{"compound": "thermal atomic layer deposition of Ru on Ru(0001) using [RuCl2(CO)3]2 and HCHO", "system": "doses: 10 Pa for 2 s then 100 Pa for 10 s, with 5 s purges", "method": "a mean-field microkinetic model on RPBE//rev-vdW-DF2 (worse than guessing on published processes)", "remark": "this model missed its lab check; the model has no sink for the precursor's carbon, so any that stays limits growth; unlimited, CVD-like growth from an endless supply of gas, with solid C favoured", "net Ru gain per ALD cycle at a substrate temperature of 400 °C [atoms/nm²]": 2.2}